In2GaAlO6 (space group Cm, no. 8), -2% biaxial strain parallel to (001) | LDA | electron effective mass: 0.22 m₀
GeSi9 (space group Cm), +1% uniaxial strain along [010] | PBEsol | electron effective mass: 0.27 m₀
W2MoO9 (space group Cmmm) | PBE (remark: doubtful: the gap is so narrow that the bands may be inverted) | electron effective mass: 0.23 m₀
B2PN, sheet, -1.6% uniaxial strain along a shortest lattice vector | GFN1-xTB (tight binding) | electron effective mass: 0.54 m₀
Pb4SSeTe2 (space group Pmm2, no. 25), +1.6% biaxial strain parallel to (010) | mBJ+SOC (remark: doubtful) | electron effective mass: 0.11 m₀
Li2TiSiO5 (space group P4/nmm), +0.75% biaxial strain in the (001) plane | PBE | electron effective mass: 2.27 m₀
Mg2CdZnS4 (space group P4mm) | PBEsol (remark: doubtful) | electron effective mass: 0.31 m₀
ZrSi5N8 (space group I-4, no. 82) | PBE | electron effective mass: 1.03 m₀
MgZn3O4 (space group Pmm2), +1.6% uniaxial strain along [100] | PBEsol | electron effective mass: 0.21 m₀
In2Al3BN6 (space group P3m1) | PBE (remark: doubtful: the gap is so narrow that the bands may be inverted) | electron effective mass: 0.20 m₀
CrNbO4 (space group Cmcm, no. 63) | PBEsol (remark: not the ground state) | electron effective mass: 0.81 m₀
KVSO6 (space group P212121), +3.6% shear strain between [100] and [010] | LDA | electron effective mass: 1.85 m₀
hexagonal delafossite YCuO2, at 9 GPa | PBE | electron effective mass: 0.78 m₀
Zn4S3Te (space group Cm), -3% biaxial strain in the (001) plane, other dimensions held | PBEsol | electron effective mass: 0.17 m₀
cubic SrZrO3, +1% biaxial strain parallel to (111) | TPSS | electron effective mass: 0.50 m₀
GaB3N2P2 (space group P3m1, no. 156) | LDA | electron effective mass: 0.33 m₀
anti-Ruddlesden–Popper Ba4As2O (space group I4/mmm, no. 139), +1.6% biaxial strain parallel to (100) | PBEsol | electron effective mass: 0.20 m₀
Al4P2AsSb (space group Cm, no. 8), +1.5% [010] uniaxial strain | PBE+D3 | electron effective mass: 0.35 m₀
Au2BiAsO8 (space group C2, no. 5) | GLLB-SC | electron effective mass: 1.70 m₀
BeCd2HgTe4 (space group Pmm2) | GLLB-SC | electron effective mass: 0.10 m₀
PbSnTi2O6 (space group P4/mmm, no. 123), with the lattice vectors of PbSnZr2O6 | PBEsol (remark: doubtful) | electron effective mass: 0.74 m₀
GeZrO4 (space group P4/nbm, no. 125) | PBE | electron effective mass: 1.04 m₀
β-quartz GeO2 | PBE | electron effective mass: 0.38 m₀
Cu6S2HCl (space group C2) | PBEsol (remark: doubtful) | electron effective mass: 0.35 m₀
Sr3AsCl3 (space group Pm-3m, no. 221), with the lattice vectors of Sr3PCl3 | PBE+D3 | electron effective mass: 0.40 m₀
Zr2GeSiO8 (space group I-4, no. 82) | GLLB-SC | electron effective mass: 1.53 m₀
Tl3AsSe2S (space group Cm, no. 8), +1.6% [001] uniaxial strain | PBE | electron effective mass: 0.34 m₀
B3NP2 (space group Imm2, no. 44), (100) biaxial strain, ε_∥ = +3%, ε_⊥ = 0 | LDA (remark: doubtful) | electron effective mass: 0.37 m₀
ordered Hf0.5Zr0.5O2 (space group R-3m, no. 166) | r²SCAN | electron effective mass: 1.11 m₀
HfSnO4 (space group Pmmm, no. 47) | LDA | electron effective mass: 0.30 m₀
t-HfO2, +1.5% biaxial strain parallel to (001) | rev-vdW-DF2 | electron effective mass: 0.76 m₀
Pb2GaSbO6 (space group P4/mmm, no. 123) | PBEsol | electron effective mass: 0.22 m₀